Calculated properties

ωB97X-D3(BJ) run on formation of Mo(HCOO)(OH)Cl4 from MoOCl4 and HCOOH via gas-phase addition finished: Hirshfeld charge q_Mo in reactant 1 = 0.82 e, length of the reacting H–O bond in the second reactant = 0.97 angstrom, Mayer bond index for the H-O bond that reacts in the second reactant = 0.95